Simulation summary

At the HSE06-D3(BJ)//r2SCAN+rVV10 level, the etch step (*Si)GeF3 + F2(g) → *SiF + GeF4(g) (F2 breaking the last Ge-Si back bond; once the site has reacted with 2 F2; Ge in place of the reacting Si atom) on (2×1)-reconstructed Si(100) carrying one F on every dimer atom (in-plane supercell area: 1.18 nm2) (remark: not checked against measurements) shows an adsorption energy before reaction (negative if bound) of -0.03 eV and a reaction energy (from the separated reactants to the separated products) of -6.13 eV.